Computed values

1. reaction Ir(hfac)(CO)$_{2}$* → Ir(CF$_{3}$C(O)CC(CF$_{3}$)O)(CO)$_{2}$* + H* on Ir(211) precovered with 2.2 B per nm², 1.82 nm² cell, hfac: hexafluoroacetylacetonate: harmonic transition-state theory on r²SCAN+rVV10//rev-vdW-DF2 (remark: the same calculation in rev-vdW-DF2 missed its lab check on clean surfaces' barriers; may be too fast, as any rise to the separated fragments isn't counted) log10 k$_{f}$(200 °C) in s⁻¹ 4.5, log10 k$_{f}$(300 °C) in s⁻¹ 6.0, log10 k$_{f}$(400 °C) in s⁻¹ 7.1, log10 of the reaction probability per gas-surface collision at 300 °C 0.0
2. the reaction cyclo[CCCHCHCH]* → CHCHCHCC* on Al/Cu-terminated η2-CuAl(001) (axes b < c < a): harmonic transition-state theory on rev-vdW-DF2 (remark: this method missed its lab check on barriers) log10 k$_{f}$(200 °C) in s⁻¹ -5.4, log10 k$_{f}$(300 °C) in s⁻¹ -2.1, log10 k$_{f}$(400 °C) in s⁻¹ 0.2
3. Mo(PF$_{3}$)$_{6}$* → Mo(PF$_{3}$)$_{5}$* + PF$_{3}$* on tetragonal MoSi$_{2}$(112) (Si-terminated) with 2.4 H/nm² preadsorbed, surface cell area 1.65 nm²: harmonic transition-state theory on RPBE//rev-vdW-DF2 (remark: may be too fast, as any rise to the separated fragments isn't counted; the reactant is unbound in this method, so this means little) log10 k$_{f}$(200 °C) in s⁻¹ -2.3, log10 k$_{f}$(300 °C) in s⁻¹ 0.5, log10 k$_{f}$(400 °C) in s⁻¹ 2.4
4. reaction Ni(Me-amd)* → Ni* + Me-amd* on Si-terminated NiSi2(111) precovered with 5.2 CH3 per nm², 1.15 nm² cell, Me-amd: N,N'-dimethylacetamidinate: harmonic transition-state theory on RPBE//rev-vdW-DF2 (remark: the barrier may be too high, as the path starts above the reactants' lowest state; the saddle has no imaginary mode on a rigid slab) log10 k$_{f}$(200 °C) in s⁻¹ -3.4, log10 k$_{f}$(300 °C) in s⁻¹ -0.6, log10 k$_{f}$(400 °C) in s⁻¹ 1.4, log10 of the reverse rate coefficient in s⁻¹ per surface site at 300 °C, for unit coverages of the reacting species 3.6
5. reaction Al(C2H5)* + H* → Al* + C2H6* on Al-terminated D023-ZrAl3(110): harmonic transition-state theory on RPBE//rev-vdW-DF2 log10 of the forward rate coefficient in s⁻¹ per surface site at 200 °C, for unit coverages of the reactants -6.4, log10 of the forward rate coefficient in s⁻¹ per surface site at 300 °C, for unit coverages of the reactants -2.9, log10 of the forward rate coefficient in s⁻¹ per surface site at 400 °C, for unit coverages of the reactants -0.5, log10 of the reverse rate coefficient in s⁻¹ per surface site at 300 °C, for unit coverages of the reacting species -5.3
6. reaction RhCp(CO)2* → RhCp(CO)* + CO* on Rh(211) precovered with 1.7 (Cp) per nm², surface cell area 1.78 nm²: harmonic transition-state theory on RPBE//rev-vdW-DF2 (remark: the layer rearranges into a higher form than its reference, and a lower one may exist; an adsorbate's ring lies on the surface, and has nearly left its metal; the search may have missed a lower arrangement of the layer; may be too fast, as any rise to the separated fragments isn't counted) log10 k$_{f}$(200 °C) in s⁻¹ 11.0, log10 k$_{f}$(300 °C) in s⁻¹ 11.4, log10 k$_{f}$(400 °C) in s⁻¹ 11.6
7. bond-breaking step MoOF$_{4}$* → MoOF$_{3}$* + F* on fluorine-precovered molybdenum (110), 10.7 F nm⁻², surface cell area 1.12 nm²: harmonic transition-state theory on r²SCAN+rVV10//rev-vdW-DF2 (remark: the same calculation in rev-vdW-DF2 missed its lab check on clean surfaces' barriers; the layer rearranges into a higher form than its reference, and a lower one may exist; an adsorbed state may be short-lived; the layer has a lower arrangement that the search missed; may be too fast, as any rise to the separated fragments isn't counted) log10 k$_{f}$(200 °C) in s⁻¹ 11.7, log10 k$_{f}$(300 °C) in s⁻¹ 11.9, log10 k$_{f}$(400 °C) in s⁻¹ 12.1
8. the reaction H2* + Cl* → HCl* + H* on Si/Ti-terminated Ti5Si3(0001): harmonic transition-state theory on rev-vdW-DF2 (remark: this method missed its lab check on barriers; the program warned about an electronic state; only an estimate, as no saddle converged) log10 of the forward rate coefficient in s⁻¹ per surface site at 200 °C, for unit coverages of the reactants -3.3, log10 of the forward rate coefficient in s⁻¹ per surface site at 300 °C, for unit coverages of the reactants -0.6, log10 of the forward rate coefficient in s⁻¹ per surface site at 400 °C, for unit coverages of the reactants 1.4, log10 of the reverse rate coefficient in s⁻¹ per surface site at 300 °C, for unit coverages of the reacting species 10.9
9. reaction CH$_{3}$CH$_{2}$OH* → CH$_{3}$CH$_{2}$O* + H* on Ru(0001) precovered with 2.9 TMM per nm², 1.02 nm² cell, tmm: trimethylenemethane: harmonic transition-state theory on rev-vdW-DF2 (remark: this method missed its lab check on clean surfaces' barriers) log10 k$_{f}$(200 °C) in s⁻¹ 5.7, log10 k$_{f}$(300 °C) in s⁻¹ 6.7, log10 k$_{f}$(400 °C) in s⁻¹ 7.4, log10 of the reverse rate coefficient in s⁻¹ per surface site at 300 °C, for unit coverages of the reacting species 4.2, base-10 logarithm of the reaction probability per incident gas molecule at 300 °C, if not blocked by the layer -6.4
10. reaction Rh(Me-amd)(CO)* → Rh(Me-amd)* + CO* on Si-terminated MnP-type RhSi(011) (axes b < a < c) precovered with 15.2 Si per nm², 1.58 nm² cell, Me-amd: N,N'-dimethylacetamidinate: harmonic transition-state theory on rev-vdW-DF2 (remark: this method missed its lab check on clean surfaces' barriers; the surface itself rearranges; an adsorbed state may be short-lived; the barrier may be far too high, as the path may not begin at the reactant's lowest pose) log10 k$_{f}$(200 °C) in s⁻¹ 3.3, log10 k$_{f}$(300 °C) in s⁻¹ 5.0, log10 k$_{f}$(400 °C) in s⁻¹ 6.2
11. dissociation of adsorbed HfH(NH$_{2}$)Cl$_{2}$ into adsorbed HfH(NH$_{2}$)Cl and Cl on the Hf/N-terminated HfN(100) surface: harmonic transition-state theory on rev-vdW-DF2 (remark: this method missed its lab check on barriers) log10 k$_{f}$(200 °C) in s⁻¹ 3.1, log10 k$_{f}$(300 °C) in s⁻¹ 4.8, log10 k$_{f}$(400 °C) in s⁻¹ 6.0, log10 of the reverse rate coefficient in s⁻¹ per surface site at 300 °C, for unit coverages of the reacting species 10.5
12. reaction Mo((CH3)3CN)2(N(CH3)2)2* → Mo((CH3)3CN)2(N(CH3)2)* + N(CH3)2* on Si-terminated Mo5Si3(110): harmonic transition-state theory on RPBE//rev-vdW-DF2 (remark: the barrier may be far too high, as the top wasn't joined to the reactant; no saddle, as the path falls straight to the products; the reactant is unbound in this method, so this means little) log10 k$_{f}$(200 °C) in s⁻¹ 4.0, log10 k$_{f}$(300 °C) in s⁻¹ 5.4, log10 k$_{f}$(400 °C) in s⁻¹ 6.4